Calculated properties

Calculations on the addition reaction MoO2Cl2 + NH3 → Mo(NH2O)(OH)Cl2 in the gas phase with ωB97X-D3(BJ) (remark: spin-contaminated) yield a singlet TS entropy with respect to the isolated reactants (step 2 of 2, 298 K, 1 bar) of -139.8 J/(mol K) and a zero-point energy contribution to the transition-state enthalpy relative to the separated reactants (singlet pathway, step 2 of 2) of 2.6 kJ/mol.